| compound | space group | case | theory | remark | result |
|---|---|---|---|---|---|
| MoReS4 | No. 6 | (001)-plane biaxial strain: +3% | PBE+D3(BJ) | - | strain energy E_s 15.54 meV atom⁻¹; average of the two in-plane principal stresses (tension taken as positive) 4.291 GPa |
| CoCuGaSb | No. 26 | (001)-plane biaxial strain: -1% | SevenNet-l3i5 (machine-learned potential) | - | strain energy E_s 0.339 meV atom⁻¹; average of the two in-plane principal stresses (tension taken as positive) -0.378 GPa |
| o-HfO2 | No. 29 | (001)-plane biaxial strain: -1.5% | PET-OMAD-S (machine-learned potential) | - | strain energy E_s 7.500 meV atom⁻¹; average of the two in-plane principal stresses (tension taken as positive) -7.493 GPa |
| WMoSe2Te2 | No. 187 | (0001)-plane biaxial strain: +1.2% | DFT (PBE) | doubtful: it includes the strain energy of another functional's geometry | strain energy E_s -12.93 meV atom⁻¹ |
| InAlTe2 | No. 166 | -1.2% [11-20] uniaxial strain | PET-MAD-S 1.6 (machine-learned potential) | - | strain energy E_s 0.764 meV atom⁻¹; tension-positive uniaxial stress -0.699 GPa |
| GeSi2N4 | No. 11 | -0.8% [010] uniaxial strain | PET-OMat-S+D3(BJ) (machine-learned potential) | - | strain energy E_s 1.003 meV atom⁻¹; tension-positive uniaxial stress -3.609 GPa |
| Sn2GeSi | No. 25 | +3% biaxial strain parallel to (001), zero out-of-plane strain | DFT (PBEsol) | - | strain energy E_s 17.61 meV atom⁻¹; average of the two in-plane principal stresses (tension taken as positive) 3.323 GPa |
| CuAu-ordered Ga2AsSb | P-4m2 | -0.5% uniaxial strain along [001] | PW91 | - | strain energy E_s 0.137 meV atom⁻¹; tension-positive uniaxial stress -0.318 GPa |